Computed values

compound  system  method  remark  result
V_O + H near the interface of a-Al2O3 on a-In3GaZn2O8  5.2 Å from interface 1 on the amorphous Al2O3 side  HSE06  one site in one model; one charge is only metastable; the passivant doesn't stay bonded at the defect; includes a wider rearrangement of the stack; this method missed its lab check  thermodynamic charge-state transition energy (+3/+1) measured from the valence band top of amorphous In3GaZn2O8 2.94 eV
V_O + S near the interface of a-HfO2 on a-In3GaZn2O8  0.5 Å from interface 1 on the amorphous In3GaZn2O8 side  TASK  one site in one model; the glass itself may hold the carrier; the same calculation in HSE06 missed its lab check  thermodynamic charge-state transition energy (+2/0) measured from the valence band top of amorphous In3GaZn2O8 0.24 eV